formula	system	theory	remark	shortest bond length between an O atom of the adsorbate and an Hf atom of the surface [Å]	shortest bond length between an Ru atom of the adsorbate and an O atom of the surface [Å]	largest Ru-O bond length change, adsorbed minus free molecule [Å]
adsorbed RuO4 on a bare monoclinic HfO2 (-111) surface	coverage 0.76 per nm², intact	r2SCAN+rVV10	the gap nearly closes, so it's sensitive to the cell and method	2.31	2.21	0.052